RPA@r²SCAN predicts that In3PtPd2 (P-3m1, No. 164) has a mixing enthalpy with respect to Pm-3m PdIn and Pm-3m PtIn of -7.249 meV atom⁻¹.